r2SCAN+rVV10 predicts that Au3Bi5Sb [P31m] has a volume of 27.4 A^3/atom.
DFT (r2SCAN) gives ThSi2N2 [P-3m1] a bulk modulus B of 147 GPa.